Within DFT-r2SCAN, La3RhPd2Sn3 [P-62m] is found to have a mean ε2 over 800–2500 nm (interband only, no Drude term) of 20.

Y2Pt4CuAs3 [P-4m2] was studied in DFT-r2SCAN, where its mean ε2 over 800–2500 nm (interband only, no Drude term) equals 30.

Within DFT-r2SCAN, Y3Ga4Ge2 [C2/m] is found to have a mean ε2 over 800–2500 nm (interband only, no Drude term) of 19.

Tl3Ca2CeSe6 [C2/m] was studied in r2SCAN+rVV10, where its mean ε2 over 800–2500 nm (interband only, no Drude term) equals 5.5.